Calculated properties

Compound & Symmetry & System & Method & Remark & Result \\
\hline
NaGaSi2O6 clinopyroxene & - & +2.25% uniaxial strain along [010] & DFT (PBE) & - & energy relative to the unstrained cell 2.328 meV/atom; uniaxial stress, positive in tension 3.243 GPa \\
HfSiO4 & P2, No. 3 & -2.25% uniaxial strain along [010] & r2SCAN meta-GGA & - & energy relative to the unstrained cell 1.750 meV/atom; uniaxial stress, positive in tension -1.248 GPa \\
AlVSe4 & - & sheet, +0.75% biaxial strain in its plane & PET-OMAD-S (machine-learned potential) & - & energy relative to the unstrained cell 0.809 meV/atom; mean in-plane stress, positive in tension 0.509 N/m \\
InGaPAs & R3m, No. 160 & +1.5% biaxial strain in the (0001) plane, other dimensions held & PET-MAD-S 1.6 (machine-learned potential) & - & energy relative to the unstrained cell 4.928 meV/atom; mean in-plane stress, positive in tension 2.099 GPa \\
NbWMo2Se8 & Pmm2, No. 25 & -1.5% biaxial strain in the (010) plane & rev-vdW-DF2 & - & energy relative to the unstrained cell 6.242 meV/atom; mean in-plane stress, positive in tension -3.150 GPa \\
Ba2ScNbO6 & Pmm2, No. 25 & +2.4% biaxial strain in the (010) plane & CHGNet 0.3.0 (machine-learned potential) & - & energy relative to the unstrained cell 9.753 meV/atom; mean in-plane stress, positive in tension 4.343 GPa \\
ordered GeTe0.5Se0.5 & Pmc2_1, No. 26 & +2.4% biaxial strain in the (001) plane & rVV10 & - & energy relative to the unstrained cell 6.958 meV/atom; mean in-plane stress, positive in tension 1.598 GPa \\
rhombohedral CsGeCl3 & - & +0.75% biaxial strain in the (0001) plane & SevenNet-l3i5 (machine-learned potential) & - & energy relative to the unstrained cell 0.208 meV/atom; mean in-plane stress, positive in tension 0.127 GPa \\
Cu2GaAlO4 & P-3m1 & +2% uniaxial strain along [0001], other dimensions held & PET-MAD-S 1.6+D3(BJ) (machine-learned potential) & - & energy relative to the unstrained cell 6.949 meV/atom; uniaxial stress, positive in tension 10.59 GPa \\
wurtzite InN & P63mc & -1% biaxial strain in the (10-10) plane & PET-OMat-S (machine-learned potential) & - & energy relative to the unstrained cell 2.180 meV/atom; mean in-plane stress, positive in tension -2.151 GPa \\
Al4HfZrC5 & R3m, No. 160 & -1.6% biaxial strain in the (0001) plane & MACE-MPA-0 (machine-learned potential) & - & energy relative to the unstrained cell 9.460 meV/atom; mean in-plane stress, positive in tension -8.265 GPa \\
Ru2Cu3 & R-3m & -1.5% biaxial strain in the (0001) plane & CHGNet 0.3.0 (machine-learned potential) & - & energy relative to the unstrained cell 5.463 meV/atom; mean in-plane stress, positive in tension -5.224 GPa \\
Hf2TiNbN4 & R3m & +2% biaxial strain in the (0001) plane & r2SCAN meta-GGA & doubtful & energy relative to the unstrained cell 11.40 meV/atom \\
Cd3SeTe2 & Imm2, No. 44 & +2.4% shear strain between [010] and [100] & PET-MAD-S 1.6+D3(BJ) (machine-learned potential) & - & energy relative to the unstrained cell 0.394 meV/atom; shear stress 0.168 GPa \\
TiMoN2 & P3m1, No. 156 & -1% biaxial strain in the (0001) plane & PET-OMat-S (machine-learned potential) & - & energy relative to the unstrained cell 3.686 meV/atom; mean in-plane stress, positive in tension -6.090 GPa \\
Pd5InAs & P4/mmm, No. 123 & -1.5% biaxial strain in the (001) plane & PET-MAD-S 1.6 (machine-learned potential) & - & energy relative to the unstrained cell 4.929 meV/atom; mean in-plane stress, positive in tension -3.382 GPa \\
InGaAl2Se6 & Cm, No. 8 & -1.2% biaxial strain in the (001) plane & DFT-LDA & - & energy relative to the unstrained cell 2.055 meV/atom; mean in-plane stress, positive in tension -0.962 GPa \\
La2Ru6InSi3 & Pmm2 & -3% uniaxial strain along [001] & MACE-MPA-0 (machine-learned potential) & doubtful: it relaxed to a cell whose proportions differ from the given one's by over 8% & energy relative to the unstrained cell 1.209 meV/atom; uniaxial stress, positive in tension -0.502 GPa \\
ordered SnS0.5Te0.5 & Pm, No. 6 & +1.5% biaxial strain in the (010) plane, other dimensions held & DFT (PBE) & - & energy relative to the unstrained cell 2.041 meV/atom; mean in-plane stress, positive in tension 0.593 GPa \\
BaSrHfZrO6 & Pmmm, No. 47 & -0.5% uniaxial strain along [001] & PET-OMat-S+D3(BJ) (machine-learned potential) & - & energy relative to the unstrained cell 0.253 meV/atom; uniaxial stress, positive in tension -1.145 GPa \\
HfTiN2 & C2 & -2.4% biaxial strain in the (001) plane & PET-MAD-S 1.6 (machine-learned potential) & - & energy relative to the unstrained cell 15.26 meV/atom; mean in-plane stress, positive in tension -9.775 GPa \\
MgGeSb2 & Pna2_1, No. 33 & -1% biaxial strain in the (001) plane & DFT (PBEsol) & - & energy relative to the unstrained cell 1.679 meV/atom; mean in-plane stress, positive in tension -0.842 GPa \\
Sn3Sb2 & Pn-3m, No. 224 & +1% biaxial strain in the (001) plane & DFT (PBE) & - & energy relative to the unstrained cell 0.234 meV/atom; mean in-plane stress, positive in tension 0.168 GPa \\
trigonal GeSb4Te7 & - & +1% biaxial strain in the (0001) plane, other dimensions held & rev-vdW-DF2 & - & energy relative to the unstrained cell 1.867 meV/atom; mean in-plane stress, positive in tension 0.937 GPa \\